{"compound": "YPd4Sn3", "space_group": "Pm, No. 6", "method": "r2SCAN meta-GGA", "single-crystal elastic constant C46 [GPa]": 9.5}
{"compound": "Ir2HfIn", "space_group": "I4/mmm, No. 139", "method": "r2SCAN meta-GGA", "single-crystal elastic constant C11 [GPa]": 322, "single-crystal elastic constant C12 [GPa]": 158, "single-crystal elastic constant C13 [GPa]": 169, "single-crystal elastic constant C33 [GPa]": 348, "single-crystal elastic constant C44 [GPa]": 117, "single-crystal elastic constant C66 [GPa]": 144}
{"compound": "Pr2PdGa12", "space_group": "P4/nbm, No. 125", "method": "r2SCAN meta-GGA", "single-crystal elastic constant C11 [GPa]": 120, "single-crystal elastic constant C12 [GPa]": 46.5, "single-crystal elastic constant C13 [GPa]": 52.7, "single-crystal elastic constant C33 [GPa]": 164, "single-crystal elastic constant C44 [GPa]": 55.3, "single-crystal elastic constant C66 [GPa]": 40.8}
{"compound": "Sr2PdPt", "space_group": "P21/m, No. 11", "method": "r2SCAN meta-GGA", "single-crystal elastic constant C11 [GPa]": 77.5, "single-crystal elastic constant C12 [GPa]": 42.3, "single-crystal elastic constant C13 [GPa]": 31.1, "single-crystal elastic constant C22 [GPa]": 77.2, "single-crystal elastic constant C23 [GPa]": 35.2, "single-crystal elastic constant C33 [GPa]": 71.8}
{"compound": "La2O2(SeO4)", "space_group": "C2/c", "method": "r2SCAN meta-GGA", "single-crystal elastic constant C46 [GPa]": -3.0}
{"compound": "Y2Ir2Ga", "space_group": "C2/c, No. 15", "method": "r2SCAN meta-GGA", "single-crystal elastic constant C44 [GPa]": 31.9, "single-crystal elastic constant C55 [GPa]": 40.9, "single-crystal elastic constant C66 [GPa]": 40.8, "single-crystal elastic constant C15 [GPa]": -21.1, "single-crystal elastic constant C25 [GPa]": 12.6, "single-crystal elastic constant C35 [GPa]": 0.0}
{"compound": "Sr2Ca2Ni3C5", "space_group": "C2/m, No. 12", "method": "r2SCAN meta-GGA", "single-crystal elastic constant C44 [GPa]": 29.5, "single-crystal elastic constant C55 [GPa]": 71.3, "single-crystal elastic constant C66 [GPa]": 15.1, "single-crystal elastic constant C15 [GPa]": -15.4, "single-crystal elastic constant C25 [GPa]": -0.5, "single-crystal elastic constant C35 [GPa]": -14.4}
{"compound": "Mn3Si", "space_group": "Pmmn, No. 59", "method": "r2SCAN meta-GGA", "single-crystal elastic constant C11 [GPa]": 250, "single-crystal elastic constant C12 [GPa]": 16.4, "single-crystal elastic constant C13 [GPa]": 48.0, "single-crystal elastic constant C22 [GPa]": 301, "single-crystal elastic constant C23 [GPa]": 56.4, "single-crystal elastic constant C33 [GPa]": 225}
{"compound": "La2ScMg5", "space_group": "I4/mmm, No. 139", "method": "r2SCAN meta-GGA", "single-crystal elastic constant C11 [GPa]": 75.8, "single-crystal elastic constant C12 [GPa]": 0.4, "single-crystal elastic constant C13 [GPa]": 34.9, "single-crystal elastic constant C33 [GPa]": 53.0, "single-crystal elastic constant C44 [GPa]": 39.6, "single-crystal elastic constant C66 [GPa]": 4.9}
{"compound": "LaAl(PO4)2", "space_group": "P-3, No. 147", "method": "r2SCAN meta-GGA", "single-crystal elastic constant C15 [GPa]": 3.5}
{"compound": "Fe2TaTe3", "space_group": "P21/m, No. 11", "method": "r²SCAN+rVV10", "single-crystal elastic constant C44 [GPa]": 37.0, "single-crystal elastic constant C55 [GPa]": 23.3, "single-crystal elastic constant C66 [GPa]": 17.1, "single-crystal elastic constant C15 [GPa]": 4.9, "single-crystal elastic constant C25 [GPa]": 5.2, "single-crystal elastic constant C35 [GPa]": 25.1}
{"compound": "La3Si2O8F", "space_group": "C2/c, No. 15", "method": "r2SCAN meta-GGA", "single-crystal elastic constant C11 [GPa]": 133, "single-crystal elastic constant C12 [GPa]": 78.4, "single-crystal elastic constant C13 [GPa]": 87.8, "single-crystal elastic constant C22 [GPa]": 210, "single-crystal elastic constant C23 [GPa]": 96.8, "single-crystal elastic constant C33 [GPa]": 194}
{"compound": "Li6TeO6", "space_group": "R-3, No. 148", "method": "r2SCAN meta-GGA", "single-crystal elastic constant C11 [GPa]": 134, "single-crystal elastic constant C12 [GPa]": 29.6, "single-crystal elastic constant C13 [GPa]": 14.6, "single-crystal elastic constant C33 [GPa]": 98.8, "single-crystal elastic constant C44 [GPa]": 55.9, "single-crystal elastic constant C14 [GPa]": 31.5}
{"compound": "C10H11NO2", "space_group": "P-1, No. 2", "method": "r²SCAN+rVV10", "single-crystal elastic constant C24 [GPa]": 2.0, "single-crystal elastic constant C25 [GPa]": 2.9, "single-crystal elastic constant C26 [GPa]": 0.5, "single-crystal elastic constant C34 [GPa]": 0.7, "single-crystal elastic constant C35 [GPa]": -5.8, "single-crystal elastic constant C36 [GPa]": 5.5}
{"compound": "AuCrSe2", "space_group": "R-3m, No. 166", "method": "r2SCAN meta-GGA", "single-crystal elastic constant C11 [GPa]": 89.3, "single-crystal elastic constant C12 [GPa]": 31.7, "single-crystal elastic constant C13 [GPa]": 54.1, "single-crystal elastic constant C33 [GPa]": 266, "single-crystal elastic constant C44 [GPa]": 10.3, "single-crystal elastic constant C14 [GPa]": 1.9}
{"compound": "Ho2NiB4O10", "space_group": "P21/c, No. 14", "method": "r²SCAN+U", "single-crystal elastic constant C11 [GPa]": 384, "single-crystal elastic constant C12 [GPa]": 125, "single-crystal elastic constant C13 [GPa]": 124, "single-crystal elastic constant C22 [GPa]": 355, "single-crystal elastic constant C23 [GPa]": 136, "single-crystal elastic constant C33 [GPa]": 431}